First-principles data

1. monoclinic (P21/c) Hf0.5Zr0.5O2 with Al on 12.5% of the cation sites, Ti on 6.25% of the cation sites and compensating vacancies on 3.12% of the O sites, stress-free, one quasi-random Hf13Zr13Al4Ti2O62 cell: r2SCAN+rVV10 mean static permittivity (at fixed strain) 18.6, lowest principal static permittivity (at fixed strain) 15.9, middle principal static permittivity (at fixed strain) 18.9, highest principal static permittivity (at fixed strain) 20.9
2. tetragonal P42/nmc ZrO2 with Bi substituting 6.25% of the cation sites and charge-compensating vacancies on 1.56% of the O sites, zero pressure, one Zr30Bi2O63 SQS: r2SCAN (remark: the same calculation in r2SCAN+rVV10 missed its lab check; the tetragonal cell is distorted, and is tetragonal only on average) mean static permittivity (at fixed strain) 42.7, lowest principal static permittivity (at fixed strain) 21.4, middle principal static permittivity (at fixed strain) 51.1, highest principal static permittivity (at fixed strain) 55.7